Computed values

According to r²SCAN, ordered Hf<sub>11</sub>In<sub>6.5</sub>Ga<sub>3.5</sub> (space group No. 107) has a net magnetic moment μ of 0.00 μB per atom.